First-principles data

Experiment gives unstrained BN (graphite-like, P63/mmc) a density of 2.25 g/cm³ (crystal specific gravity). Experiment gives unstrained BN (hexagonal, P63/mmc) a = 2.5, c = 6.66 Å (298 K).
Q: What does rev-vdW-DF2 give for h-BN [P63/mmc] (+3% uniaxial strain along [1-100])?
A: The a-axis length is 2.565 Å, the lattice constant c is 6.597 Å, the mass per unit volume is 2.233 g/cm³, the mean NN distance is 1.459 Å, the shortest bond length from B to its first coordination sphere is 1.459 Å and the longest B–neighbour distance in the first coordination sphere is 1.485 Å.

Task: estimate the GGA-PBEsol result for Pt2GeSi [P21/m].
Answer: a-axis length 5.655 Å, b-axis lattice constant 3.645 Å, lattice constant c 6.037 Å, mass per unit volume 13.10 g/cm³, mean NN distance 2.441 Å and conventional unit-cell parameter β 90.31 degrees

Task: estimate the GGA-PBE result for rhombohedral NbTaLiNaO6 [R3, no. 146] (-0.8% (0001) biaxial strain).
Answer: a-axis length 5.346 Å, lattice constant c 14.01 Å, mass per unit volume 5.746 g/cm³, mean NN distance 1.976 Å, shortest bond length from Li to its first coordination sphere 2.200 Å and longest Li–neighbour distance in the first coordination sphere 2.238 Å

Task: estimate the GGA-PBE result for trigonal Sn2GeSe3 [P-3m1, no. 164] (-0.75% (0001) biaxial strain).
Answer: a-axis length 4.159 Å, lattice constant c 10.36 Å, mass per unit volume 5.852 g/cm³, mean NN distance 2.936 Å, shortest bond length from Ge to its first coordination sphere 2.867 Å and longest Ge–neighbour distance in the first coordination sphere 2.867 Å